Simulation summary

When a (001)-oriented gamma-CuTi-type ZrAg surface (thickness t = 13.1 Å) is calculated with rev-vdW-DF2, the density of electronic states g(E) within roughly 0.2 eV on either side of the Fermi level is 1.053 states/eV per atom.